Calculations on H_i near SiO2 on polar-face 4H-SiC (model 3) (1.7 Å into the 4H-SiC from interface 1, the Si face, (0001), of 4H-SiC against SiO2, bonded to 1 C at charge +1, bonded to 3 Si at charge -1) with HSE06 (remark: one site in one model; this method missed its lab check) yield an E_t − E_v (+1/-1), 4H-SiC of 1.95 eV, an E_C − E(+1/-1) for 4H-SiC of 1.18 eV, a thermodynamic charge-state transition energy (+1/-1) measured from the valence band top of amorphous SiO2 of 4.45 eV and a conduction band minimum of amorphous SiO2 minus the (+1/-1) charge transition level of 3.02 eV.